Q: What does HSE06 ΔSCF on r2SCAN+rVV10 geometries give for a surface N atom (bonded to 2 H and Si, and to Si of the adsorbate; donating an H bond to N; 0.1 Å below the adsorbate-free surface's top heavy atom) beside intact adsorbed SiH2I2 on (NH2 + H)/Si(100)-(2×1) (one pair per dimer, all NH2 on one side of the row) (0.85 nm⁻² coverage) (remark: its lab check passed, but had no case like this; at best metastable, as a reacted form is lower)?
A: The E_B(N 1s) (adsorbate-free surface E_vac = 0, calibrated to one experimental line) is 403.30 eV.

Task: estimate the LDA result for a CuInP2S6-type monolayer of AgSbP2S6 (uniform P reversal, clamped lattice) (remark: not checked against measurements).
Answer: ferroelectric reversal barrier 14.93 meV per 10-atom cell

Q: What does r²SCAN give for F_i-Vac_Sc in scandium trialuminide [#221]?
A: The ΔV_rel, 216-site supercell is 2.4 Å3, the shortest defect–Al distance is 1.92 angstrom, the d(F–vac) is 1.61 angstrom and the Bader charge on the F point-defect atom is -1.10 e.

Task: estimate the HSE06 on r2SCAN geometries result for a Zn atom (bonded to 3 O; to 4 O without the defect; 4.00 Å from the defect) at an O vacancy holding one H (charge +1; as H on metal; the missing O was bonded to 1 In and 3 Zn; nearest metals In at 1.8 Å, Zn at 2.1 Å, Zn at 2.2 Å, Zn at 2.2 Å and In at 3.3 Å) in amorphous InZnO_x (In/Zn = 1/3) (remark: such values missed their lab check; a learned potential made the glass).
Answer: ⁶⁷Zn quadrupolar coupling constant C_Q 42.2 MHz